{"compound": "wurtzite ZnO with aluminum substituted on 4.17% of cation sites and a compensating cation-vacancy concentration of 2.08% of cation sites", "system": "zero external stress, random alloy modelled by one Zn45Al2O48 SQS", "method": "HSE06", "remark": "the same calculation in r2SCAN+rVV10 missed its lab check", "optical permittivity perpendicular to c": 3.63, "optical permittivity along c": 3.69}
{"compound": "Be-Ge co-doped wurtzite GaN with 25% Be and 25% Ge on the cation sites", "system": "zero external stress, random alloy modelled by one Ga24Be12Ge12N48 SQS", "method": "LDA", "remark": "the same calculation in r2SCAN+rVV10 missed its lab check", "optical permittivity perpendicular to c": 5.58, "optical permittivity along c": 5.76}
{"compound": "wurtzite ZnO alloyed with Ca at 25% of the cation sites", "system": "(0001) film, equibiaxial strain -2%, one SQS realization, cell contents Zn36Ca12O48", "method": "r²SCAN", "remark": "the same calculation in r2SCAN+rVV10 missed its lab check", "optical permittivity perpendicular to c": 3.88, "optical permittivity along c": 3.95}
{"compound": "wurtzite ZnO with scandium substituted on 8.33% of cation sites and a compensating cation-vacancy concentration of 4.17% of cation sites", "system": "zero external stress, random alloy modelled by one Zn42Sc4O48 SQS", "method": "HSE06", "remark": "the same calculation in r2SCAN+rVV10 missed its lab check", "optical permittivity perpendicular to c": 3.62, "optical permittivity along c": 3.66}
{"compound": "Ca-Zr co-doped wurtzite GaN with 16.7% Ca and 16.7% Zr on the cation sites", "system": "(0001) film, equibiaxial strain +2%, one SQS realization, cell contents Ga32Ca8Zr8N48", "method": "PBEsol", "remark": "the same calculation in r2SCAN+rVV10 missed its lab check", "optical permittivity perpendicular to c": 6.64, "optical permittivity along c": 6.74}